r2SCAN+rVV10 predicts that the reaction Si-N + CH3OH → Si-OCH3 + H-N of one molecule with one Si-N bond in non-crystalline Si2N2O (at one 1.73 Å bond picked for a low transition state, with the attacked Si bonded to 1 O and 3 N, and the leaving N to 3 Si at angles of 93° and 156° to the bond, at the transition state) (remark: a learned potential made the glass; the attacked bond doesn't fully break; a higher saddle may lie on the way) has an imaginary-mode wavenumber with the rest of the host held rigid of 533 cm-1, a Si–N distance (attacked atom to leaving atom) of 1.99 Å, an internuclear distance r between the attacked silicon and the oxygen of the attacking molecule of 1.78 Å, a distance of the transferred hydrogen atom from the molecule's oxygen atom of 1.23 Å and a distance between the leaving N and the transferred H of 1.23 Å.

r2SCAN+rVV10 predicts that the reaction Si-C + HBr → Si-Br + H-C of one molecule with one Si-C bond in hydrogenated amorphous silicon carbide (SiC:H) with 42% H (modelled as Si40C44H60) (at one 1.92 Å bond picked as typical, with the attacked Si bonded to 4 C, and the leaving C to 2 H and 2 Si at angles of 103°, 109° and 120° to the bond, at the transition state) (remark: the glass is a bond-switching model; other bonds change too; the highest of 2 saddles; a higher saddle may lie on the way) has an imaginary-mode wavenumber with the rest of the host held rigid of 123 cm-1, a Si–C distance (attacked atom to leaving atom) of 2.14 Å, an internuclear distance r between the attacked silicon and the bromine of the attacking molecule of 3.45 Å, a distance of the transferred hydrogen atom from the molecule's bromine atom of 1.84 Å and a distance between the leaving C and the transferred H of 1.21 Å.

r2SCAN+rVV10 gives the reaction Si-H + HCl → Si-Cl + H2 of one molecule with one Si-H bond in a-SiCN:H (21 at.% H, Si46N32C26H28) (at one 1.5 Å bond picked as typical, with the attacked Si bonded to H at 1.50, C at 1.78, C at 1.82 and C at 1.97 Å, and the leaving H to 1 Si, at the transition state) (remark: the glass is a bond-switching model; other bonds change too) an imaginary-mode wavenumber with the rest of the host held rigid of 145 cm-1, a Si–H distance (attacked atom to leaving atom) of 2.27 Å, an internuclear distance r between the attacked silicon and the chlorine of the attacking molecule of 3.12 Å, a distance of the transferred hydrogen atom from the molecule's chlorine atom of 2.11 Å and a distance d between the departing hydrogen and the hydrogen being transferred of 0.77 Å.

r2SCAN+rVV10 gives the reaction Si-O + H2 → Si-H + H-O of one molecule with one Si-O bond in non-crystalline MgSiO3 (at one 1.56 Å bond picked for a low transition state, with the attacked Si bonded to 4 O, and the leaving O to 1 Si and 1 Mg at an angle of 144° to the bond, at the transition state) (remark: a learned potential made the glass; the attacked bond doesn't fully break) an imaginary-mode wavenumber with the rest of the host held rigid of 538 cm-1, a Si–O distance (attacked atom to leaving atom) of 1.66 Å, a distance between the attacked Si and the attacking H of the molecule of 2.06 Å, a distance between the molecule's attacking and transferred hydrogen atoms of 1.34 Å and a distance between the leaving O and the transferred H of 1.05 Å.

r2SCAN+rVV10 predicts that the reaction Sn-O + H2 → Sn-H + H-O of one molecule with one Sn-O bond in non-crystalline ZnSnO3 (at one 1.96 Å bond picked for a low product, with the attacked Sn bonded to 5 O, and the leaving O to 1 Sn and 2 Zn at angles of 110° and 112° to the bond, at the transition state) (remark: a learned potential made the glass; other bonds change too; reducing the cations instead may be far more favourable; the attacked bond doesn't fully break) has an imaginary-mode wavenumber with the rest of the host held rigid of 129 cm-1, a Sn–O distance (attacked atom to leaving atom) of 2.00 Å, a distance between the attacked Sn and the attacking H of the molecule of 2.39 Å, a distance between the molecule's attacking and transferred hydrogen atoms of 0.78 Å and a distance between the leaving O and the transferred H of 1.83 Å.